Computed values

When a nanosheet of Bi<sub>2</sub>Sb<sub>2</sub>As<sub>3</sub>Br<sub>3</sub> (Cm, monoclinic) (2 layers) is calculated with LDA (remark: doubtful), the WF is 5.5 eV.

When a neutral Si vacancy defect (site 2 of 2) in HfZrSi<sub>2</sub>O<sub>8</sub> (I-4m2, tetragonal) (36-atom cell) is calculated with PBE, the net spin magnetisation per cell is 4 μ_B and the largest atomic spin magnetic moment is 0.693 μ_B.